Computed values

## Ti7V (space group P-6m2), +1% biaxial strain in the (0001) plane
PBEsol results
lattice strain Δd/d_0 of the (0001) planes: -1.077 %

## La4AgMnO8 (space group Cmmm)
PBE+U results
ΔH_f: -2.96 eV atom⁻¹

## InAlO3, two-dimensional crystal
PBEsol+SOC results
remark: doubtful
ionization potential: 7.99 eV

## M'-YTaO4 (space group P2/c), -1.2% equibiaxial strain in (001)
PET-MAD-S 1.6 (machine-learned potential) results
E_strain: 3.141 meV atom⁻¹
average in-plane normal stress (+ tensile, − compressive): -3.501 GPa